r2SCAN+rVV10 run on Pb2Cu2Te3 (Pnma, orthorhombic) (remark: without LO-TO splitting) finished: highest zone-center phonon frequency = 231 cm-1